| formula | space group | case | functional | remark | core-level Ca 2p binding-energy shift (relative to the perfect crystal) [eV] | initial-state part of the Ca 2p shift (relative to the perfect crystal) [eV] | final-state (screening) part of the Ca 2p shift (relative to the perfect crystal) [eV] |
|---|---|---|---|---|---|---|---|
| CaF2 | Fm-3m | interstitial H, charge +1, atom: Ca with 8 F at 2.21 to 2.54 Å and 1 H at 2.26 Å, 2.3 Å from the defect | r2SCAN ΔSCF | such values missed their lab check, which had only other elements | 0.67 | 0.74 | -0.07 |